1. HfZrSbAs (P-3m1): PBEsol C33 187.1 GPa, C44 116.5 GPa, ν_VRH 0.277, longitudinal sound speed in the polycrystalline material 4.740 km/s, S-wave velocity of the polycrystalline material 2.631 km/s, Debye characteristic temperature from elastic data 314.3 K
2. TaRhNi₂ (P4/mmm, no. 123): r2SCAN C33 363.9 GPa, C44 153.8 GPa, ν_VRH 0.290, longitudinal sound speed in the polycrystalline material 5.702 km/s, S-wave velocity of the polycrystalline material 3.098 km/s, Debye characteristic temperature from elastic data 439.1 K
3. Ga₂Al₂N₃P (R3m, no. 160): PBEsol C33 302.1 GPa, C44 52.54 GPa, ν_VRH 0.302, Vickers hardness (empirical model) 9.738 GPa, longitudinal sound speed in the polycrystalline material 7.261 km/s, S-wave velocity of the polycrystalline material 3.864 km/s
4. Cs₂LiIrBr₆ (P3̄m1, no. 164): LDA C33 35.35 GPa, C44 4.38 GPa, ν_VRH 0.307
5. RuNi₂Ga₃ (P4/mmm, no. 123): PBEsol C33 302.9 GPa, C44 87.48 GPa, ν_VRH 0.322, longitudinal sound speed in the polycrystalline material 5.533 km/s, S-wave velocity of the polycrystalline material 2.834 km/s, Debye characteristic temperature from elastic data 408.2 K
6. Ba₂Pd₆GaAs (R3̄m, no. 166): PBEsol C33 114.7 GPa, C44 16.63 GPa, ν_VRH 0.385, longitudinal sound speed in the polycrystalline material 3.858 km/s, S-wave velocity of the polycrystalline material 1.667 km/s, Debye characteristic temperature from elastic data 202.2 K
7. potassium hexafluoroplatinate(V) (R3̄m, no. 166): PBEsol C33 32.59 GPa, C44 6.21 GPa, ν_VRH 0.316, longitudinal sound speed in the polycrystalline material 2.414 km/s, S-wave velocity of the polycrystalline material 1.253 km/s, Debye characteristic temperature from elastic data 168.3 K
8. SrPtCuAs₂ (P4/nmm, no. 129): PBEsol C33 156.7 GPa, C44 45.62 GPa, ν_VRH 0.327, longitudinal sound speed in the polycrystalline material 4.169 km/s, S-wave velocity of the polycrystalline material 2.112 km/s, Debye characteristic temperature from elastic data 263.9 K
9. BaSb2B2O7 (R32): PBEsol C33 98.08 GPa, C44 15.16 GPa, ν_VRH 0.391, longitudinal sound speed in the polycrystalline material 4.555 km/s, S-wave velocity of the polycrystalline material 1.927 km/s, Debye characteristic temperature from elastic data 271.3 K
10. NiNbO₄ (I4₁md, no. 109): PBEsol C33 378.6 GPa, C44 95.88 GPa, largest atomic spin magnetic moment 0.769 μB, ν_VRH 0.311, longitudinal sound speed in the polycrystalline material 7.341 km/s, S-wave velocity of the polycrystalline material 3.841 km/s
11. Y3RhAg2Ga3 (P-62m): PBEsol C33 109.8 GPa, C44 40.62 GPa, maximum zone-centre phonon frequency ω_max of the modelled cell 202.5 cm-1, ν_VRH 0.365, longitudinal sound speed in the polycrystalline material 4.149 km/s, S-wave velocity of the polycrystalline material 1.911 km/s
12. CrRh₂ (P6₃/mmc, no. 194): PBEsol C33 539.7 GPa, C44 114.5 GPa, ν_VRH 0.264, longitudinal sound speed in the polycrystalline material 6.635 km/s, S-wave velocity of the polycrystalline material 3.757 km/s, Debye characteristic temperature from elastic data 531.5 K
13. La2Sc2BiSb (I4mm): AM05 C33 115.7 GPa, C44 24.80 GPa, ν_VRH 0.287, longitudinal sound speed in the polycrystalline material 3.942 km/s, S-wave velocity of the polycrystalline material 2.153 km/s, Debye characteristic temperature from elastic data 233.5 K
14. TiPt₂Ga (P6₃/mmc, no. 194): PBEsol C33 337.0 GPa, C44 35.35 GPa, ν_VRH 0.366, longitudinal sound speed in the polycrystalline material 4.597 km/s, S-wave velocity of the polycrystalline material 2.112 km/s, Debye characteristic temperature from elastic data 282.5 K
15. LaAu3 (P63/mmc): r2SCAN C33 158.1 GPa, C44 37.01 GPa, ν_VRH 0.365, longitudinal sound speed in the polycrystalline material 3.000 km/s, S-wave velocity of the polycrystalline material 1.381 km/s, Debye characteristic temperature from elastic data 163.6 K
16. Rh3Sn4 (R-3m): PBEsol C33 191.4 GPa, C44 78.56 GPa, ν_VRH 0.352, longitudinal sound speed in the polycrystalline material 4.487 km/s, S-wave velocity of the polycrystalline material 2.143 km/s, Debye characteristic temperature from elastic data 265.3 K
17. MgYNi2Ga2 (P-3m1): PBEsol C33 128.3 GPa, C44 38.90 GPa, ν_VRH 0.308, longitudinal sound speed in the polycrystalline material 5.044 km/s, S-wave velocity of the polycrystalline material 2.655 km/s, Debye characteristic temperature from elastic data 349.0 K
18. CaMg2Au3 (P4/mmm): HSE06 C33 128.6 GPa, C44 37.45 GPa, ν_VRH 0.287, longitudinal sound speed in the polycrystalline material 3.520 km/s, S-wave velocity of the polycrystalline material 1.925 km/s, Debye characteristic temperature from elastic data 236.4 K
19. Ta₅W₂CN₆ (P3m1, no. 156): PBEsol C33 801.6 GPa, C44 164.1 GPa, ν_VRH 0.265
20. Pt₂Pd₇ (P6̄2m, no. 189): PBEsol C33 368.7 GPa, C44 26.79 GPa, ν_VRH 0.411, longitudinal sound speed in the polycrystalline material 4.389 km/s, S-wave velocity of the polycrystalline material 1.709 km/s, Debye characteristic temperature from elastic data 234.8 K
21. CaMg₂CdTe₄ (I4/mmm, no. 139): r2SCAN C33 93.23 GPa, C44 26.70 GPa, ν_VRH 0.255, longitudinal sound speed in the polycrystalline material 4.058 km/s, S-wave velocity of the polycrystalline material 2.327 km/s, Debye characteristic temperature from elastic data 251.8 K
22. WPtAu (P4/nmm, no. 129): PBEsol C33 316.4 GPa, C44 52.89 GPa, ν_VRH 0.371, longitudinal sound speed in the polycrystalline material 4.072 km/s, S-wave velocity of the polycrystalline material 1.842 km/s, Debye characteristic temperature from elastic data 246.1 K
23. Ti₂TaGe₂ (P4/mbm, no. 127): PBEsol C33 228.9 GPa, C44 115.0 GPa, ν_VRH 0.243, longitudinal sound speed in the polycrystalline material 5.823 km/s, S-wave velocity of the polycrystalline material 3.394 km/s, Debye characteristic temperature from elastic data 447.8 K
24. Ta4NbW5 (P4/mmm): PBEsol C33 386.6 GPa, C44 73.84 GPa, ν_VRH 0.360, longitudinal sound speed in the polycrystalline material 4.596 km/s, S-wave velocity of the polycrystalline material 2.151 km/s, Debye characteristic temperature from elastic data 283.3 K
25. Ru₂CoNiAl₄ (I4/mmm, no. 139): PBEsol C33 333.1 GPa, C44 124.3 GPa, ν_VRH 0.264, longitudinal sound speed in the polycrystalline material 6.937 km/s, S-wave velocity of the polycrystalline material 3.929 km/s, Debye characteristic temperature from elastic data 561.9 K
26. Zr₃NbGa₂C₂ (P3m1, no. 156): PBEsol C33 240.7 GPa, C44 105.2 GPa, ν_VRH 0.234, longitudinal sound speed in the polycrystalline material 6.311 km/s, S-wave velocity of the polycrystalline material 3.721 km/s, Debye characteristic temperature from elastic data 488.1 K
27. AgZn2Ga (R3m): HSE06 C33 144.7 GPa, C44 19.94 GPa, ν_VRH 0.382
28. Cs₂GeCl₅I (I4mm, no. 107): PBEsol C33 14.31 GPa, C44 8.14 GPa, ν_VRH 0.267, longitudinal sound speed in the polycrystalline material 2.331 km/s, S-wave velocity of the polycrystalline material 1.315 km/s, Debye characteristic temperature from elastic data 137.9 K
29. Ti₃Pd₂ (P4/mmm, no. 123): PBEsol C33 220.8 GPa, C44 89.01 GPa, largest atomic spin magnetic moment 0.000 μB, ν_VRH 0.341, longitudinal sound speed in the polycrystalline material 5.519 km/s, S-wave velocity of the polycrystalline material 2.711 km/s
30. Ti₃TaIn₂C₂ (P3m1, no. 156): PBEsol C33 268.3 GPa, C44 102.8 GPa, ν_VRH 0.217, longitudinal sound speed in the polycrystalline material 6.013 km/s, S-wave velocity of the polycrystalline material 3.614 km/s, Debye characteristic temperature from elastic data 485.1 K
31. Zr₂Ir₃In₂ (R3̄m, no. 166): PBEsol C33 234.5 GPa, C44 46.36 GPa, ν_VRH 0.353
32. Ta5Te4 (I4/m): r2SCAN (remark: doubtful: it relaxed to a cell whose proportions differ from the given one's by over 8%) C33 113.9 GPa, C44 34.91 GPa, maximum zone-centre phonon frequency ω_max of the modelled cell 203.6 cm-1, ν_VRH 0.293, longitudinal sound speed in the polycrystalline material 2.968 km/s, S-wave velocity of the polycrystalline material 1.604 km/s